DFT results

crystal & symmetry & case & method & remark & surface energy [J/m²] & experiment \\
\hline
HfTiN (2 0 1) surface & Cmmm & - & r2SCAN & - & 2.32 & - \\
CaAg5In & Pnma & (110) surface & r2SCAN & - & 0.83 & - \\
K2SnTe3 (1 1 0) surface & Cmce & - & r²SCAN+rVV10 & - & 0.30 & - \\
Bi3InO6 (0 0 1) surface & Cmc2_1 & - & r2SCAN & - & 0.48 & - \\
Y2OS2 (1 1 -1) surface & P2_1/c & - & r2SCAN & - & 0.88 & - \\
Tb2MgNi2Cd2 (1 5 1) surface & Cmmm & no spin & r2SCAN & - & 1.09 & - \\
BaZnIn3 (1 0 1) surface & I4mm & - & r2SCAN & - & 0.73 & - \\
scheelite-type LiBiF4 (1 0 0) surface & - & - & r²SCAN+rVV10 & - & 0.60 & - \\
InSn4Bi & C2/m & (010) surface & RPBE & perhaps lowered by a distortion & 0.18 & - \\
Ni5Al6 (11-21) surface & P-3m1 & no spin & r2SCAN & - & 1.98 & - \\
TaW3 (0 1 0) surface & Immm & - & r2SCAN & - & 3.37 & - \\
K2PdC2 (21-30) surface & P-3m1 & - & r2SCAN & - & 0.37 & - \\
palladium(II) selenide (1 0 1) surface & P4_2/mbc & - & r2SCAN & - & 0.76 & - \\
ZrVCo & Amm2 & (111) surface & r2SCAN & - & 2.32 & - \\
Li3Al2 & R-3m & (01-18) surface & r2SCAN & - & 0.82 & - \\
MgCdGe2P4 & I-4 & (110) surface & r²SCAN+rVV10 & - & 0.90 & - \\
La2Ni2Ag (0 4 1) surface & Cmmm & no spin & r2SCAN & - & 0.86 & - \\
body-centered cubic potassium (2 1 1) surface & - & - & r2SCAN & perhaps lowered by a distortion & 0.13 & K (Im-3m): mean surface energy 0.12 J/m² \\
Zn16Se15I & Cm & (041) surface & r2SCAN & - & 0.30 & - \\
SrMg8Hg16Cd7S32 (1 1 0) surface & I-42m & - & r2SCAN & - & 0.39 & - \\
Mg2ReIr4B2As (1 1 0) surface & P4/mbm & - & r2SCAN & - & 1.18 & - \\
Nb3Tc (1 1 3) surface & P4/mmm & - & r2SCAN & - & 2.85 & - \\
NdCu4Ag (3 1 1) surface & F-43m & - & r2SCAN & - & 1.38 & - \\
CaLaAl (10-12) surface & P6_3/mmc & - & r2SCAN & - & 0.92 & - \\